Calculated properties

When hcp thulium (no spin) is calculated with r2SCAN, the ρ_calc is 9.27 g/cm³ and the DOS(EF) is 1.624 per eV per atom. As measured, Tm (P63/mmc) has a density of 9.33 g/cm³ (298 K, X-ray density). When Mo₃Zn₃N (Fd3̄m) is calculated with r2SCANh, the ρ_calc is 9.34 g/cm³ and the signed distance to the hull of all other phases (positive above) is -14 meV/atom. When Sr₂Ca₂As₂O (I4/mmm) is calculated with r2SCAN+rVV10, the ρ_calc is 4.12 g/cm³, the signed distance to the hull of all other phases (positive above) is -82 meV/atom and the cohesive energy (E_coh) is 4.48 eV per atom. When Na₂PdBr₆ (P2₁/c) is calculated with r2SCAN+rVV10, the ρ_calc is 4.44 g/cm³, the signed distance to the hull of all other phases (positive above) is -17 meV/atom and the cohesive energy (E_coh) is 2.71 eV per atom. We ran r2SCAN on LaSbS₃ (P2₁/c) and found that its ρ_calc is 4.93 g/cm³, its signed distance to the hull of all other phases (positive above) is 41 meV/atom and its cohesive energy (E_coh) is 4.44 eV per atom. We ran r2SCAN+rVV10 on ordered Cs₀.₇₅Na₀.₂₅O₂ (I4̄2m) and found that its ρ_calc is 3.71 g/cm³, its signed distance to the hull of all other phases (positive above) is 46 meV/atom and its cohesive energy (E_coh) is 3.13 eV per atom. When Sm₂Pt₃Ge₅ (Ibam) is calculated with r2SCAN, the ρ_calc is 10.98 g/cm³, the signed distance to the hull of all other phases (positive above) is 20 meV/atom and the DOS(EF) is 0.25 per eV per atom. We ran r2SCAN on Ca₃WO₆ (tricalcium tungstate) (P2₁/c) and found that its ρ_calc is 5.18 g/cm³, its signed distance to the hull of all other phases (positive above) is 9 meV/atom and its cohesive energy (E_coh) is 6.18 eV per atom. When Cs₂Hg₃Se₄ (Ibam) is calculated with r2SCAN+rVV10, the ρ_calc is 6.79 g/cm³, the signed distance to the hull of all other phases (positive above) is -35 meV/atom and the cohesive energy (E_coh) is 2.36 eV per atom. In the lab, it shows a density of 6.83 g/cm³ (orthorhombic, X-ray density). We ran r2SCAN+rVV10 on La₂PSe (R3̄m) and found that its ρ_calc is 5.77 g/cm³, its signed distance to the hull of all other phases (positive above) is -12 meV/atom, its cohesive energy (E_coh) is 5.80 eV per atom and its DOS(EF) is 0.39 per eV per atom. When Ge₂Sb₂S₅ (P3̄m1) is calculated with r2SCAN+D4, the ρ_calc is 4.37 g/cm³, the signed distance to the hull of all other phases (positive above) is 143 meV/atom and the DOS(EF) is 0.09 per eV per atom. When ZrAu₃ (Pmmn) is calculated with r2SCAN+rVV10, the ρ_calc is 15.73 g/cm³, the signed distance to the hull of all other phases (positive above) is -20 meV/atom, the cohesive energy (E_coh) is 4.91 eV per atom and the DOS(EF) is 0.48 per eV per atom. When lautite (CuAsS) is calculated with r2SCAN+rVV10, the ρ_calc is 4.96 g/cm³, the signed distance to the hull of all other phases (positive above) is -10 meV/atom, the cohesive energy (E_coh) is 3.66 eV per atom and the DOS(EF) is 0.02 per eV per atom. Measurements on CuAsS (lautite, Pna21) find a density of 4.9 g/cm³ (measured). When Ag₃BiTe₃ (R3̄) is calculated with r2SCAN, the ρ_calc is 7.54 g/cm³, the signed distance to the hull of all other phases (positive above) is 30 meV/atom and the cohesive energy (E_coh) is 2.66 eV per atom. We ran r2SCAN+rVV10 on WAs₂ (tungsten diarsenide) (C2/m) (no spin) and found that its ρ_calc is 10.96 g/cm³, its cohesive energy (E_coh) is 4.93 eV per atom and its DOS(EF) is 0.338 per eV per atom. When Sc₃TiN₄ (Cmmm) is calculated with r2SCAN, the ρ_calc is 4.59 g/cm³, the signed distance to the hull of all other phases (positive above) is 3 meV/atom, the cohesive energy (E_coh) is 6.61 eV per atom and the DOS(EF) is 0.18 per eV per atom.